- tetragonal Fe$_5$GaAl$_4$ (P4/mmm): DFT (LDA) calculated energy gap 0.0 eV
- CuAgSi4N6 (P-6m2): hybrid DFT (HSE06) calculated energy gap 0.8 eV
- 8H-SiC (P6$_3$mc), -0.8% (11$\bar{2}$0) biaxial strain: DD-PBE0 calculated energy gap 2.6 eV [measured: unstrained SiC (8H, P63mc): band gap 2.86 eV (indirect, exciton gap)]
- cubic BaZrO$_3$, -3% (110) biaxial strain: hybrid DFT (HSE06) calculated energy gap 4.6 eV [measured: unstrained BaZrO3 (cubic perovskite, Pm-3m): band gap 5.3 eV]
- C6H8Tl2O4 (P-1): HSE06+D3(BJ) calculated energy gap 4.1 eV
- hexagonal Mn$_3$Sn (P6$_3$/mmc), at p = 6 GPa: PBEsol+DMFT calculated energy gap 0.0 eV
- NaLi2AcP2 (P-3m1), +1.6% uniaxial strain along [0001], other dimensions held: HSE12 calculated energy gap 1.7 eV
- orthorhombic LiSb$_3$O$_4$Br$_2$ (Amm2): PBEsol+D3(BJ) calculated energy gap 1.5 eV
- trigonal Bi$_4$As$_2$O$_3$ (P$\bar{3}$m1): HISS calculated energy gap 0.3 eV
- orthorhombic HfZr$_2$Pt$_2$NiAl$_3$ (Amm2): OFR2 calculated energy gap 0.0 eV
- orthorhombic SiS$_2$ (Ibam), -1.5% (010) biaxial strain: HSE06+D3 calculated energy gap 4.0 eV
- TmBi2O4Cl (P4/mmm): HISS calculated energy gap 0.0 eV
- CrHfCN (R3m): rSCAN (remark: not the ground state) calculated energy gap 0.0 eV
- Sr4PdCu3 (Pmm2): DFT (r2SCAN) calculated energy gap 0.0 eV
- trigonal IrRhCoCu (P3m1): DFT (PBEsol) calculated energy gap 0.0 eV
- BeMg3S2Se2 (R3m), -2.25% biaxial strain in the (10-10) plane: DFT (r2SCAN) calculated energy gap 3.2 eV